Calculated properties

r2SCAN on r2SCAN+rVV10 geometries run on uncovered (111) face of rhodium, surface Rh atom (bonded to 9 Rh, and to N and Ta of the adsorbate; 0.3 Å above the adsorbate-free surface's top heavy atom) beside intact adsorbed Ta(NMe2)5, coverage 1.01 per nm² (remark: at best metastable, as a reacted form is lower) finished: ground-state partial charge on Rh from Bader analysis = -0.02 e, Q_Bader of Rh (final state, incl. core-hole charge) = -0.11 e
r2SCAN+rVV10 run on one Rh atom on free-standing pristine monolayer h-BN, where it lands finished: atoms-in-molecules (AIM) charge on Rh = 0.12 e, Hirshfeld spin moment of Rh = 0.94 μB, total magnetic moment = 1 μB, nearest-neighbor Rh–N distance = 2.12 Å, nearest-neighbor Rh–B distance = 2.27 Å
r2SCAN+rVV10 run on one Rh atom on free-standing pristine graphene sheet under 4% biaxial tension, where it lands finished: atoms-in-molecules (AIM) charge on Rh = 0.37 e, Hirshfeld spin moment of Rh = 0.86 μB, total magnetic moment = 1 μB, nearest-neighbor Rh–C distance = 2.27 Å
rev-vdW-DF2 run on one rhodium atom on an unsupported 1H-NbS2 monolayer with a pair of sulfur vacancies stacked directly above one another in the two faces, where it lands finished: atoms-in-molecules (AIM) charge on Rh = -0.67 e, Hirshfeld spin moment of Rh = 0.00 μB, total magnetic moment = 0 μB, nearest-neighbor Rh–Nb distance = 2.45 Å
r²SCAN run on copper dialuminide (CuAl2) in I4/mcm, rhodium substitutional on copper finished: partial charge on rhodium from Bader analysis = -3.83 e, Rh site moment, m(Rh) = 0.0 μB, trace of the relaxation volume tensor = 3.3 Å^3, shortest Rh-Cu interatomic distance = 2.50 Å, shortest Rh-Al interatomic distance = 2.54 Å
r²SCAN run on extra Rh atom in organosilicate glass (SiCOH) with one methyl group to each Si, charge +2, mean over cells' lowest sites (remark: the glass is a bond-switching model) finished: atoms-in-molecules (AIM) charge on Rh = 1.10 e, total magnetic moment = 1 μB